* GaAs [F-43m], vacancy Frank partial, Burgers vector 1/3⟨111⟩, line along ⟨110⟩, fault plane (111), lowest core structure found, dipole array with cores 18 Å apart: r²SCAN (remark: not checked against measurements) shortest Ga-As bond length at the Ga core 2.38 angstrom, length of the most extended gallium–arsenic bond at the gallium core 2.72 angstrom, d_min(Ga-Ga) at the Ga core 2.40 angstrom, largest Ga–Ga bond distance at the Ga core 2.47 angstrom